Computed values

Q: What does MS2 give for trigonal SrGaSiH [P3m1, #156] ((10-10)-plane biaxial strain: -1.2%)?
A: The strain energy per atom is 2.262 meV per atom and the ⟨σ∥⟩ (tension positive) is -1.456 GPa.

Task: estimate the PET-MAD-S 1.6 (machine-learned potential) result for tetragonal LiNbIrAl [P-42m, #111] ((100)-plane biaxial strain: -1.6%).
Answer: strain energy per atom 3.544 meV per atom and ⟨σ∥⟩ (tension positive) -2.408 GPa

Task: estimate the r²SCAN result for monoclinic AgCu2In5 [Cm, #8] ((001) biaxial strain, ε∥ = -2.4%, ε⊥ = 0).
Answer: strain energy per atom 12.10 meV per atom and ⟨σ∥⟩ (tension positive) -4.112 GPa

Task: estimate the rev-vdW-DF2 result for monoclinic ZrTiS4 [P2/m, #10] ((100) biaxial strain, ε∥ = +3%, ε⊥ = 0).
Answer: strain energy per atom 18.31 meV per atom and ⟨σ∥⟩ (tension positive) 4.462 GPa

Q: What does PET-MAD-S 1.6 (machine-learned potential) give for monoclinic ZrTi2VC4 [C2/m, #12] ((001) biaxial strain, ε∥ = -3.6%, ε⊥ = 0)?
A: The strain energy per atom is 56.38 meV per atom and the ⟨σ∥⟩ (tension positive) is -26.02 GPa.

Q: What does PET-OMat-S (machine-learned potential) give for triclinic Hg4Zn4SeSTe6 [P1, #1] ((001)-plane biaxial strain: +1.2%)?
A: The strain energy per atom is 1.761 meV per atom and the ⟨σ∥⟩ (tension positive) is 0.778 GPa.

Q: What does SevenNet-l3i5 (machine-learned potential) give for Cu2InAlO4 [P2/m] (-0.5% biaxial strain in the (100) plane)?
A: The strain energy per atom is 0.412 meV per atom and the ⟨σ∥⟩ (tension positive) is -1.076 GPa.

Task: estimate the PET-MAD-S 1.6 (machine-learned potential) result for stannite-type Cu2ZnSiTe4 (uniaxial strain ε = +1.5% along [110]).
Answer: strain energy per atom 1.194 meV per atom and uniaxial stress (+ tensile, − compressive) 0.985 GPa